| Crystal | Symmetry | Functional | Average DOS within approximately ±0.4 eV of the Fermi level [states/eV per atom] |
|---|---|---|---|
| Al₆NbNi₃Ta₂ | Cm | r2SCAN+SOC | 0.596 |
| La2ZnGa2 | C2/m | DFT-LDA | 0.755 |